First-principles data

* Ni2Pt5Si (space group Pbam, No. 55): r2SCAN mean Bader charge (Ni) 0.52 e, mean Bader charge (Pt) -0.50 e, mean Bader charge (Si) 1.48 e
* Ba3AlS4Cl (space group Pnma, No. 62): r2SCAN+rVV10 mean Bader charge (Ba) 1.52 e, mean Bader charge (Al) 2.35 e, mean Bader charge (S) -1.52 e, mean Bader charge (Cl) -0.84 e
* Ag2FeGeS4 (space group I-4, No. 82): r2SCAN mean Bader charge (Ag) 0.45 e, mean Bader charge (Fe) 1.08 e, mean Bader charge (Ge) 1.38 e, mean Bader charge (S) -0.84 e
* ordered PtGe0.5Si0.5 (space group P21/m, No. 11): r2SCAN mean Bader charge (Pt) -0.91 e, mean Bader charge (Ge) 0.56 e, mean Bader charge (Si) 1.27 e
* CsRb2Pb2F7 (space group C2/m): r2SCAN mean Bader charge (Cs) 0.92 e, mean Bader charge (Rb) 0.90 e, mean Bader charge (Pb) 1.56 e, mean Bader charge (F) -0.83 e
* C3H18ClLaNO13P3 (space group Cc): r2SCAN+rVV10 mean Bader charge (N) -1.04 e, mean Bader charge (H) 0.45 e, mean Bader charge (La) 2.37 e, mean Bader charge (C) -0.38 e, mean Bader charge (P) 3.68 e, mean Bader charge (O) -1.43 e
* Cs2NaZrOF5 (space group I4mm): r2SCAN mean Bader charge (Cs) 0.90 e, mean Bader charge (Na) 0.91 e, mean Bader charge (Zr) 2.70 e, mean Bader charge (O) -1.28 e, mean Bader charge (F) -0.83 e
* Sc8PdAu2 (space group C2/m, No. 12): r2SCAN mean Bader charge (Sc) 1.28 e, mean Bader charge (Pd) -3.51 e, mean Bader charge (Au) -3.35 e
* Ba2InSbTe5 (space group Cmc21): r2SCAN+rVV10 mean Bader charge (Ba) 1.41 e, mean Bader charge (In) 0.79 e, mean Bader charge (Sb) 0.68 e, mean Bader charge (Te) -0.86 e
* CoZnSb6 (space group C2/m): r2SCAN+rVV10 mean Bader charge (Co) -0.22 e, mean Bader charge (Zn) 0.26 e, mean Bader charge (Sb) -0.01 e
* TaVGeC (space group P63mc, No. 186): r2SCAN mean Bader charge (Ta) 1.47 e, mean Bader charge (V) 1.28 e, mean Bader charge (Ge) -0.86 e, mean Bader charge (C) -1.89 e
* Cs2PbGeO4 (space group Pmmn, No. 59): r2SCAN mean Bader charge (Cs) 0.83 e, mean Bader charge (Pb) 1.32 e, mean Bader charge (Ge) 2.38 e, mean Bader charge (O) -1.34 e
* HoAgPb (space group P63mc, No. 186): r2SCAN mean Bader charge (Ho) 1.56 e, mean Bader charge (Ag) -0.69 e, mean Bader charge (Pb) -0.87 e
* Li8TiO6 (space group P63cm, No. 185): r2SCAN mean Bader charge (Li) 0.88 e, mean Bader charge (Ti) 2.17 e, mean Bader charge (O) -1.53 e
* K4NaNp3O8 (space group R-3m): r2SCAN+U mean Bader charge (K) 0.81 e, mean Bader charge (Na) 0.87 e, mean Bader charge (Np) 2.29 e, mean Bader charge (O) -1.37 e
* Yb3Cu2O4Br2 (space group I4/mmm): r2SCAN+rVV10 mean Bader charge (Yb) 1.75 e, mean Bader charge (Cu) 0.80 e, mean Bader charge (O) -1.32 e, mean Bader charge (Br) -0.77 e